Within DFT (LDA), Sb substituting for Ge (9-fold site) in Y5Ge6 (Cmmm) (1 in 18) (remark: doubtful: it includes the strain energy of another functional's geometry) is found to have a substitution energy of 0.16 eV.
A sheet of InClBr2 (C2) (3 layers) was studied in HSEsol, where its electron affinity equals 4.19 eV.
Within DFT-HSE06, the neutral V_Rb defect (next to 4 Cu, 4 S and 1 Te) in Cu2Rb2STe (Amm2, #38) (cell size N_atoms = 36) is found to have a calculated widest gap near the Fermi level of 2.268 eV, a calculated gap between filled and empty levels of 0.000 eV, a net spin moment of the cell of 1 μB and a largest spin moment on one atom of 0.077 μB.
GaSn2CuO4(100) surface (C2/m, #12) (5.6 Å slab) was studied in DFT-PBEsol, where its electron affinity equals 2.68 eV.
Within DFT-r2SCAN, K substituting for Rb in RbUO3 (Pm-3m) (1 in 8) is found to have a calculated widest gap near the Fermi level of 1.491 eV and a calculated gap between filled and empty levels of 1.275 eV.
AuAsTe(001) surface (Pnma, #62) (8.6 Å slab) was studied in DFT-r2SCAN (remark: doubtful: it includes the strain energy of another functional's geometry), where its surface energy equals 0.64 J/m2.
Within optB88-vdW, the I_Se defect in Sn2Co3Se2 (R-3m, #166) (1 of 8 replaced) (remark: doubtful: it includes the strain energy of another functional's geometry) is found to have a substitution energy of 1.35 eV.
Within r2SCAN+D3(BJ), the Cd_Cu defect (site 2 of 2) in SnCu2Cl6 (R3, #146) (1 of 8 replaced) is found to have a calculated widest gap near the Fermi level of 1.685 eV and a calculated gap between filled and empty levels of 0.162 eV.
The Zr_Ti defect in Al5CuTi (R3m, #160) (1 of 4 replaced) was studied in DFT-PBEsol, where its substitution energy equals 0.10 eV.
The Se_O defect (next to 2 Ge and 1 Sn) in ordered Sn0.5Ge0.5O2 (Cmmm, #65) (1 of 16 replaced) was studied in DFT-HSE06, where its calculated widest gap near the Fermi level equals 1.251 eV and its calculated gap between filled and empty levels equals 1.251 eV.
The Ru_Ga defect (site 2 of 2) in 3R-gallium selenide (1 of 14 replaced) was studied in r2SCAN+D3(BJ), where its lattice constant a equals 3.762 Å, its lattice constant c equals 23.89 Å, its mean distance from the doped site to its 4 nearest neighbours equals 2.397 Å and its change in volume per atom equals -0.508 %.
The As_S defect (next to 4 Mg) in Cd3Mg3S2Se4 (P3m1, #156) (1 of 8 replaced) was studied in PBEsol+SOC, where its net spin moment of the cell equals 0.979 μB, its largest spin moment on one atom equals 0.260 μB and its largest orbital moment on one atom, in size equals 0.006 μB.
Within DFT-r2SCAN, O substituting for B (site 1 of 3) in YB4 (P4/mbm) (1 in 32) is found to have a substitution energy of 1.03 eV.
Ni3In4 (C2/m) was studied in DFT-r2SCAN, where its volume equals 17.9 Å³/atom.
Within r2SCAN+rVV10, the Se_P defect in Pd5LaP (P4/mmm, #123) (1 of 4 replaced) is found to have a substitution energy of 1.04 eV.
Within EAM (force field), PdPtFe2(110) surface (P4/mmm, #123) (7.6 Å slab) is found to have a surface energy of 2.18 J/m2.
Ru3Zr2Hf (P-3m1, #164) was studied in DFT-r2SCAN, where its density of states within about 0.4 eV of the Fermi level equals 0.280 states/eV per atom.
Within mBEEF, the Y_Ti defect in Au2Ti (I4/mmm, #139) (1 of 9 replaced) is found to have a density of states within about 0.4 eV of the Fermi level of 0.504 states/eV per atom, a spin polarisation near the Fermi level of 10.85 %, a net spin moment of the cell of 2.115 μB and a largest spin moment on one atom of 0.813 μB.
cubic InSc3 was studied in DFT (LDA), where its density of states within about 0.4 eV of the Fermi level equals 1.417 states/eV per atom.
RuLaBa2S3O3 (Fmm2, #42) was studied in SevenNet-l3i5 (machine-learned potential), where its highest zone-centre vibration of the computed cell equals 667.1 cm⁻¹.
Within DFT (LDA), CdK2CsF5 (Immm, #71) is found to have a volume of 17.6 Å³/atom.
Within DFT-r2SCAN, a neutral S-on-Mg antisite in Mg2CrCo3S8 (R-3m) (28-atom cell, from the pure elements) (remark: not the ground state) is found to have a defect formation energy of 4.58 eV.
Within r2SCAN+D3(BJ), PtZrSe4 (C2/m, #12) is found to have a hole mass (harmonic mean over directions) of 0.597 m_e.
The (100) surface of Sc3Pt2Al (Immm) (5.3 Å film) was studied in DFT-r2SCAN, where its surface energy equals 1.54 J/m2.
Within r2SCAN+rVV10, Sn3Ru8FeSc6 (Cm, #8) (two solute atoms near each other) (remark: doubtful: it includes the strain energy of another functional's geometry) is found to have an interaction energy of the pair (negative for attraction) of 0.136 eV.
The (001) surface of BaPt4In6 (I-42m) (10.0 Å film) was studied in HSE12, where its work function equals 4.08 eV.
cadmium telluride(001) surface (P42/mnm, #136) (11.5 Å slab) was studied in DFT-r2SCAN, where its ionization energy equals 5.49 eV. In experiments on CdTe (phase not stated), the ionisation energy is 5.78 eV (photothreshold).
The As_N defect (site 1 of 4) in Ga3In4N7 (I-4m2, #119) (As doping level: 7.14%) was studied in DFT-HSE06, where its calculated widest gap near the Fermi level equals 0.299 eV and its calculated gap between filled and empty levels equals 0.299 eV.
The Ru_Ir defect in NiIrV6 (Pm-3, #200) (1 of 4 replaced) was studied in DFT-PBEsol, where its density of states within about 0.4 eV of the Fermi level equals 0.987 states/eV per atom.
A neutral In-on-Ti antisite in Ti2In2N (R-3m) (35-atom cell) was studied in BEEF-vdW, where its density of states within about 0.4 eV of the Fermi level equals 0.476 states/eV per atom.
The (0001) surface of LaYO3 (R-3) (10.2 Å film) was studied in DFT-r2SCAN, where its ionization energy equals 2.87 eV.
Within DFT-PBEsol, the neutral Ta_Nb defect (site 1 of 2) in TiNb2Ta2C5 (R3m, #160) (cell size N_atoms = 40) is found to have a density of states within about 0.4 eV of the Fermi level of 0.322 states/eV per atom.